DFT results

Crystal & Symmetry & Case & Functional & Remark & Result \\
\hline
PtScGe & Pnma & r²SCAN meta-GGA geometry, axes labelled c, a, b from longest to shortest & r2SCAN + spin-orbit coupling & - & average Fermi velocity 5.18 ×10⁵ m/s \\
gaseous GeFBr2⁻ & - & singlet, anion of: dibromofluorogermyl radical & ωB97X-D3(BJ) & - & harmonic frequency ω_1 (of 6 modes, lowest first) 80 1/cm; harmonic frequency ω_2 (of 6 modes, lowest first) 149 1/cm; harmonic frequency ω_3 (of 6 modes, lowest first) 166 1/cm; harmonic frequency ω_4 (of 6 modes, lowest first) 230 1/cm; harmonic frequency ω_5 (of 6 modes, lowest first) 252 1/cm; harmonic frequency ω_6 (of 6 modes, lowest first) 587 1/cm \\
elementary step CH₃OH* + * → CH₂OH* + H* on Mo(321) & - & - & rev-vdW-DF2 & not checked against measurements & reaction energy with each species adsorbed separately -0.60 eV \\
3C-SiC & F-43m & Ni on Si's site, charge +2 & HSE06 & from a small supercell, whose images affect the defect strongly & Ni-C bond length (4 nearest C atoms) 1.90 Å; k_stretch(Ni–C) for the 4 nearest C atoms 6.3 eV/Å² \\
non-crystalline In–Ga–Zn oxide with [In]:[Ga]:[Zn] = 2:1:3 & - & Zn atom (bonded to 4 O; 2.46 Å from the defect) at interstitial H (charge -1; as a hydroxyl; nearest metals Zn at 2.3 Å, Zn at 2.4 Å, Zn at 2.5 Å, In at 2.5 Å and Zn at 2.7 Å) & HSE06 on r2SCAN geometries & such values missed their lab check; a learned potential made the glass; it may ionize in a larger cell; metals trap two of the electrons, and in HSE06 such forms are almost never as stable as charge +1; includes a lasting rearrangement of the glass & C_Q(⁶⁷Zn) 39.5 MHz \\
hydroxylated (-111) face of monoclinic-phase HfO₂ with singly coordinated OH at 2.3 nm⁻² and bridging OH at 2.3 nm⁻² & - & band of the bend of OH bonded to two Hf (mixed with the Hf-O stretch of OH bonded to two Hf; the 4th highest in wavenumber of 5 such; one mode per cell) at the reacting site after the step O-HfCl3* + H2O → O-HfCl2(OH)* + HCl (earlier: HfCl4 binds at O-H and loses Cl as HCl), lateral cell size 1.3 nm² & rev-vdW-DF2 & not checked against measurements; the product may have lower forms & infrared intensity per cell for polarization perpendicular to the surface 3.3 km/mol \\
perovskite CaTiO3 with 6 Zr for Ti in 8 formula units & - & one quasi-random cell, stress-free, space group P21, pseudocubic axes a ≤ b ≤ c & PBEsol & the same calculation in PBEsol on the r2SCAN+rVV10 structure missed its lab check & optical dielectric constant along the a axis 4.99; ε_∞ along b 4.95; electronic (ion-clamped) permittivity along c 4.79 \\
surface decomposition of Ru(CH₂CHCCH₂)* to Ru* + CH₂CHCCH₂* over Ru(10-15) & - & - & harmonic transition-state theory on optB88-vdW//rev-vdW-DF2 & the same calculation in rev-vdW-DF2 missed its lab check on barriers & 200 °C forward rate constant, log10(k/s⁻¹) 3.5; 300 °C forward rate constant, log10(k/s⁻¹) 5.2; 400 °C forward rate constant, log10(k/s⁻¹) 6.4; common logarithm of the rate constant of the back reaction in s⁻¹ per site, at 300 °C and unit coverages 5.7 \\
zinc-blende InSb & F-43m & interstitial Mg & r2SCAN+rVV10 & - & Bader charge of the Mg atom in charge state +2 1.59 e \\
SiH₂Cl₂ on the bare In₀.₅Ga₀.₅As(110) surface & - & coverage 0.69 per nm², reacted: split into SiH2Cl (on As) and Cl (on Ga), 1 Si-Cl bond opened & HSE06-D3//r2SCAN+rVV10 & the same calculation in r2SCAN+rVV10 missed its lab check; the alloy is an ordered stand-in; other products may be lower & adsorption energy with surface reaction, referenced to the gas-phase molecule (exothermic negative) -1.50 eV \\
w-Al₀.₆₇Sc₀.₃₃N:B with B at 12.5% of cation sites & - & zero pressure, single Al₂₆Sc₁₆B₆N₄₈ SQS realization, lowest switching path found with all atoms free to move independently, 48 f.u. & r2SCAN & not checked against measurements & ΔE_sw (switching barrier) 63.0 meV per formula unit \\
amorphous In-Ga-Zn oxide (In:Ga:Zn = 2:1:2) & - & Zn atom (bonded to 4 O; to 5 O without the defect; 2.87 Å from the defect) at interstitial H (charge +1; as a hydroxyl; nearest metals Ga at 2.3 Å, Zn at 2.5 Å, In at 2.5 Å, Ga at 2.6 Å and Zn at 2.9 Å) & LAK on r2SCAN geometries & such values missed their lab check; a learned potential made the glass & C_Q(⁶⁷Zn) 21.9 MHz \\
Al adatom on Al-terminated D513 Ni2Al3(10-10) & - & unreconstructed surface, lowest-energy termination & r2SCAN & not checked against measurements & jump attempt frequency across [010] in Vineyard's harmonic transition state theory 5.6 THz; imaginary frequency of the transition state across [010] (absolute value) 2.5 THz \\
homogeneous gas-phase protolytic reaction between B(CH₃)₃ and HCOOH producing B(CH₃)₂(OCHO) and CH₄ & - & - & PBE0-D3(BJ)//ωB97X-D3(BJ) & - & H(products) − H(reactants) at 298 K -104.0 kJ/mol \\
clean W(110) & - & Si2Cl6 adsorbed on a full inhibitor layer of (dimethylamino)trimethylsilane (bound by SiMe3(NMe2) → SiC5H14N* + ½ H2; 2.0 per nm²), less one molecule per cell,, lateral cell area: 1.48 nm² & transition-state theory on r2SCAN+rVV10 & not checked against measurements; with estimated vibrations & activation energy for molecular desorption from the Arrhenius equation at 400 °C 0.76 eV; base-10 logarithm of the Arrhenius A factor for non-dissociative desorption in s⁻¹ at 400 °C 16.9; log10 of the molecular desorption rate constant in s⁻¹ at 250 °C 9.5; log10 of the molecular desorption rate constant in s⁻¹ at 400 °C 11.2; log10 of the molecular desorption rate constant in s⁻¹ at 550 °C 12.2 \\
abstraction Ga(CH₃)₃(g) + OH(g) → Ga(CH₂)(CH₃)₂(g) + H₂O(g) & - & - & ωB97X-D3(BJ) & - & ΔS_rxn at 298 K and 1 bar 12.3 J/(mol K); ZPE contribution to the enthalpy of reaction 0.5 kJ/mol \\
α-quartz SiO₂(0001) (9.7 geminal silanols per nm²) with adsorbed CH₃F & - & molecular adsorption, coverage 0.70 nm⁻² & r2SCAN+rVV10 & - & Bader charge on the adsorbate (net, positive for electron loss) -0.01 e; adsorbate-induced shift of the vacuum level -0.41 eV \\
ZB Al₀.₆₇Sc₀.₃₃N containing 2.08% calcium and 2.08% hafnium (cation basis) & - & unstressed, disorder represented by a single Al₃₀Sc₁₆HfCaN₄₈ quasirandom cell & LDA & not checked against measurements & ΔE vs. wurtzite (B4) 123.2 meV per formula unit \\
adsorbed CHCH₂CCCHCHC on Ir(211) & - & - & r2SCAN+rVV10//rev-vdW-DF2 & the same calculation in rev-vdW-DF2 missed its lab check & formation energy ΔE_f with respect to gaseous CH₄ and H₂ 6.71 eV \\
holes self-trapped as a peroxide in the +2 charge state in amorphous indium gallium oxide (In:Ga atomic ratio 1:1) & - & within a few angstroms of one oxygen site at the valence band top, originally bonded to gallium at 1.85 Å and indium at 2.02 and 2.22 Å, Fermi level at the conduction band bottom, relative to the film without the defect & HISS & a learned potential made the glass; not checked against measurements, and a related check on crystals missed; one site in one model & defect formation energy, q = +2 3.40 eV \\
elementary step N(CH₃)₃* + * → CH₃N(CH₂)CH₃* + H* on Pt(111) & - & - & r2SCAN+rVV10//rev-vdW-DF2 & not checked against measurements & reaction energy with each species adsorbed separately -0.31 eV \\
gas-phase reaction BMe2(NHEt) → BHMe2 + HN=CHMe & - & - & CCSD(T)//PBE0-D3(BJ) & not checked against measurements & ΔH^‡(298 K), single step 231.1 kJ/mol \\
clean (0001) face of Al₂O₃ in the alpha phase & - & Si atom (in C3H9OSi; bonded to O and 2 C, and to O of the surface) of reacted SiMe3(OMe) (split into C3H9OSi (on Al and O) and CH3 (on Al)), 0.73 nm⁻² coverage & r2SCAN ΔSCF on r2SCAN+rVV10 geometries & its lab check passed, but had no case like this; other products may be lower & Si 2p3/2 XPS binding energy referred to the vacuum level of the surface before adsorption and calibrated to a single measured peak 107.23 eV \\
β-silicon nitride & - & Os_Si, net spin moment: 1 μB for charge -1, 0 μB for charge -2, metastable defect configuration for charge -2 & DD-r2SCAN & one charge is never the lowest (negative U); a lower electronic state was found; such values missed their lab check & classical (Franck-Condon) emission energy for radiative electron capture at charge -1 0.90 eV; vertical defect-to-conduction-band transition energy, initial charge -2 2.51 eV; vertical optical emission energy, defect to valence band, charge -2 before capture 4.45 eV; E_opt (vertical), hole photoionization to the valence band from charge -1 6.05 eV \\
the aqueous cleavage of the Si-N bond of Si(NH2)2(OH)-NH2 (a cluster model of silicon nitride) by HF with H3O⁺ & - & 3 further explicit waters, etchant at 1 mol/L, its parts already together, associative path & r2SCAN-D4/SMD//B3LYP-D4 & this method missed its lab check; another path, with a much lower barrier, may be taken instead; ωB97M-V's Si-N barriers are far below those from measured etch rates & free energy of activation ΔG_act (25 °C, max. rise from reactants or any prior minimum) 50.9 kJ/mol; decadic logarithm of the Eyring–Polanyi rate per bond in s⁻¹ at 25 °C with the pre-formed etchant complex at 1 mol dm⁻³ 3.9 \\
SnO₂ (P42/mnm) heavily doped with H to 1.1×10²¹ cm⁻³ (2.08% substitution of O) & - & periodic dopants in charge state q = 0, undoped lattice parameters from r2SCAN, w/o SOC & LAK on r2SCAN geometries & the same calculation in HSE06 missed its lab check & optical effective mass of the conduction electrons 0.574 m_e; bare plasma energy 1.66 eV \\
Si0.5Ge0.5(100)-(2×1), with one H on each dimer atom, then modified (H replaced by F: 3.3 per nm²) & - & recoil ejection of SiF from the surface, T = 0 K, supercell area 1.22 nm², outward normal recoil of the whole SiF species, with its Si atom 1.52 Å deeper than the topmost atom and 3 Si–Ge bonds to the surface & r2SCAN+rVV10 on r2SCAN geometries & not checked against measurements & rigid separation energy of neutral SiF from the surface (no atoms relaxed) 6.02 eV \\
aqueous cleavage of the Si-C bond of Si(OH)3-CH=CH2 (a cluster model of a low-k film, as made or after a plasma) by F⁻ & - & 3 extra explicit H2O, [etchant] = 1 M, associative pathway & LC-ωPBE-D3(BJ)/SMD//B3LYP-D4 & this method missed its lab check & G_rel of the reactant complex (RC) at 25 °C, with the infinitely separated reactants set to zero 23.7 kJ/mol; Gibbs free energy change at 25 °C from the separated reactants to transition state 1 (Si-F bond-forming step) 61.6 kJ/mol; free energy of the adduct intermediate relative to the isolated reactants at 25 °C 50.1 kJ/mol; ΔG‡ of TS2 for Si–C cleavage with 2 H transfers at 25 °C, measured from the separated reactants 157.8 kJ/mol; G(product complex) − G(separated reactants) at 25 °C -54.3 kJ/mol \\
Cu₂Mg Laves phase & - & geometry optimized at the r²SCAN level & PBEsol & - & average Fermi velocity 9.20 ×10⁵ m/s \\
gas-phase dissociation Ru(acac)2(CO)2 → Ru(acac)(CO)2 + acac & - & acac: acetylacetonato & PBE0-D3(BJ)//ωB97X-D3(BJ) & not checked against measurements & ΔE_diss(0 K) 3.05 eV \\
reaction Ti(C₂H₄)Cl₃* → TiCl₃* + C₂H₄* on Al-terminated γ-TiAl(110) & - & - & RPBE//rev-vdW-DF2 & the top lies below the separated reactants or products & activation energy (E_a) relative to the adsorbed reactant state 0.57 eV \\
Ge(100)-(2×1), with one OH and one H on each dimer, and every OH on the same side of the row & - & band of the antisymmetric deformation of CH3 bonded to C (mixed with the scissor of CH2 bonded to C and N; 6 modes per cell) at the reacting site after the step O-H* + Hf(NEtMe)4 → O-Hf(NEtMe)3* + HNEtMe, 1.3 nm² cell & r2SCAN+rVV10 & the product may have lower forms & ν̃_harm of the band's lowest-wavenumber component 1465 1/cm; harmonic wave number of the uppermost mode in the band 1480 1/cm \\